Calculated properties

Cs2SrPbF6 (Fm-3m) by PBEsol (remark: doubtful: the cell and its end members may not have kept one structure) -> energy of mixing ΔE_mix (reference states: CsSrF3 and CsPbF3, both in space group Pm-3m) 3.304 meV per atom